Calculated properties

AlNaTe2 (I4/mcm); B3LYP; magnetic moment: 0.0 μB per atom
Dy2CO (I41/amd); r2SCAN (remark: 4f moments left out); magnetic moment: 0.0 μB per atom
Mn2FeAl3 (C2/m); r2SCAN; magnetic moment: 0.0 μB per atom
Ni5GeO4(BO3)2 (Pnma); r2SCAN+U; magnetic moment: 0.0 μB per atom
RbAs (P2_12_12_1); HSE06; magnetic moment: 0.0 μB per atom
Ti2Ca2SrO7 (Cmc2_1); HSE06; magnetic moment: 0.0 μB per atom
Cu4Zn3Ga2 (P4/mmm); r2SCAN; magnetic moment: 0.0 μB per atom
PaRb4O5 (I4); r2SCAN (remark: the magnetic order is undecided); magnetic moment: 0.1 μB per atom
W3Mn20C6 (R-3m); r2SCAN (remark: the magnetic order is undecided); magnetic moment: 0.0 μB per atom
Sn2Ca5As6 (Pbam); HSE06; magnetic moment: 0.0 μB per atom
K2BeSnTe4 (I-42m); PBE0; magnetic moment: 0.0 μB per atom
Ga3Y2Ge (Pmm2); r2SCAN; magnetic moment: 0.0 μB per atom
Sr3Ga2P4 (C2/c); r2SCAN+U; magnetic moment: 0.0 μB per atom
ScNdSi (I4/mmm); r2SCAN+rVV10 (remark: 4f moments left out); magnetic moment: 0.3 μB per atom
kyanite-type Al2GeO5; r2SCAN; magnetic moment: 0.0 μB per atom
α-copper indium diselenide; r2SCAN+rVV10; magnetic moment: 0.0 μB per atom
Sn2Te3 (Pnma); r2SCAN; magnetic moment: 0.0 μB per atom
Na2Si2O5 (sodium disilicate) (Ccc2); HSE06; magnetic moment: 0.0 μB per atom
Zr2N2Po (P6_3/mmc); r2SCAN; magnetic moment: 0.0 μB per atom
SnAgCa (P-6m2); PBEsol; magnetic moment: 0.0 μB per atom
HoPtSb (F-43m); r2SCAN (remark: 4f moments left out); magnetic moment: 0.0 μB per atom
SrBa2TeO6 (R-3); r2SCANh; magnetic moment: 0.0 μB per atom
PdAsSe (P2_13); r2SCAN+rVV10; magnetic moment: 0.0 μB per atom
Cr2MnK2S6 (C2/m); r2SCAN (remark: the magnetic order is undecided); magnetic moment: 0.8 μB per atom